With rev-vdW-DF2//r2SCAN+rVV10, we obtain for H2 adsorbed on amorphous HfO2 with 6.7 OH per nm², carrying the product of O-H* + MoO2Br2 → O-MoO2Br* + HBr (surface cell area 1.19 nm²) (remark: not checked against measurements; one patch of a glass that a learned potential made) a molecular adsorption energy (negative if bound) of -0.11 eV. With rev-vdW-DF2//r2SCAN+rVV10, we obtain for Co(CO)3(NO) adsorbed on a full inhibitor layer of (dimethylamino)trimethylsilane (bound by SiMe3(NMe2) + H* → SiC3H9* + C2H7N; 2.8 per nm²) on a-SiO2 (4.1 OH/nm²) (surface cell area 1.45 nm²) (remark: not checked against measurements; one patch of a glass that a learned potential made; the slab has a lower form) a molecular adsorption energy (negative if bound) of -0.37 eV. Calculations on MoF6 adsorbed on a full inhibitor layer of butylphosphonic acid (bound by BuPO3H2 → PC4H10O3* + ½ H2; 5.4 per nm²) on bare W(110) surface (surface cell area 1.48 nm²) with r2SCAN+rVV10 (remark: not checked against measurements; the adsorbed precursor is ionized, so this holds only at about one per cell) yield a molecular adsorption energy (negative if bound) of -2.12 eV. Calculations on (ethylcyclopentadienyl)(pyrrolyl)ruthenium adsorbed on a full inhibitor layer of acetic acid (bound by AcOH → C2H3O2* + ½ H2; 5.6 per nm²), less one molecule per cell, on clean (100) surface of TiN (surface cell area 1.78 nm²) with rev-vdW-DF2//r2SCAN+rVV10 (remark: not checked against measurements; its electronic state is in doubt) yield a molecular adsorption energy (negative if bound) of -1.09 eV.